Simulation summary

germanium (space group Fd3̄m), (111)[11̄0] shear loading, all other σij = 0 by HSE06 on r2SCAN geometries (remark: the same calculation in r2SCAN missed its lab check; a rough estimate, from a coarse k-mesh) → ideal shear strength (estimated at the r2SCAN peak strain) 7.72 GPa
nickel (space group Fm3̄m), (001)[100] shear loading, all other σij = 0 by RPBE (remark: the same calculation in PBEsol missed its lab check) → ideal shear strength (ISS) taken as the first peak in true stress 9.73 GPa
Si (space group Fd-3m), ordered alloy with Al on 1 of 16 Si sites, neutral Si15Al cell of symmetry F-43m, in shear on (111) along [11-2], other stresses relaxed by RPBE (remark: not checked against measurements; earlier instabilities weren't tested) → ideal shear strength (ISS) taken as the first peak in true stress 6.87 GPa, engineering shear strain γm corresponding to the stress maximum 31.5 %, change in ideal shear strength relative to the pure host -12.0 %
cadmium(II) telluride (space group F4̄3m), (111)[112̄] shear loading, all other σij = 0 by RPBE (remark: the same calculation in r2SCAN missed its lab check; another distortion may set in much earlier) → ideal shear strength (ISS) taken as the first peak in true stress 2.33 GPa
Ag (space group Fm-3m), in shear on (110) along [1-10], other stresses relaxed by RPBE (remark: the same calculation in r2SCAN missed its lab check; so low a stress is rough, and there may be a later peak) → ideal shear strength (ISS) taken as the first peak in true stress 1.13 GPa
aluminium nitride (space group P6₃mc), ordered alloy with Be substituting for 1 of 8 Al atoms, wurtzite phase, neutral Al₇BeN₈ cell with P3m1 symmetry, sheared on the (101̄0) plane in the [1̄21̄0] direction, all other stresses relaxed to zero by DFT (PBEsol) (remark: not checked against measurements; earlier instabilities weren't tested) → ideal shear strength (ISS) taken as the first peak in true stress 14.4 GPa, engineering shear strain γm corresponding to the stress maximum 21 %, change in ideal shear strength relative to the pure host -14.5 %
GaAs (space group F-43m), in shear on (111) along [-1-12], other stresses relaxed by DFT (PBEsol) (remark: the same calculation in r2SCAN missed its lab check) → ideal shear strength (ISS) taken as the first peak in true stress 8.85 GPa
CoSi2 (space group Fm-3m), fluorite-type structure, in shear on (001) along [100], other stresses relaxed by RPBE (remark: the same calculation in r2SCAN missed its lab check; in r2SCAN an instability sets in before the peak) → ideal shear strength (ISS) taken as the first peak in true stress 10.8 GPa
SiC (space group F-43m), in shear on (111) along [1-10], other stresses relaxed by r2SCAN meta-GGA (remark: this method missed its lab check) → ideal shear strength (ISS) taken as the first peak in true stress 35.7 GPa, ideal-strength-to-shear-modulus ratio 0.214
platinum (space group Fm3̄m), (001)[110] shear loading, all other σij = 0 by RPBE (remark: the same calculation in r2SCAN missed its lab check; sensitive to the electronic smearing; in r2SCAN an instability sets in before the peak) → ideal shear strength (ISS) taken as the first peak in true stress 4.28 GPa
gallium mononitride (space group P6₃mc), B4 structure, fully relaxed (pure) shear in the (112̄2)[112̄3̄] system by HSE06 on r2SCAN geometries (remark: the same calculation in r2SCAN missed its lab check) → ideal shear strength (estimated at the r2SCAN peak strain) 22.4 GPa
zinc monoxide (space group P6₃mc), B4 structure, fully relaxed (pure) shear in the (0001)[21̄1̄0] system by r2SCAN meta-GGA (remark: this method missed its lab check) → ideal shear strength (ISS) taken as the first peak in true stress 7.05 GPa, ideal-strength-to-shear-modulus ratio 0.180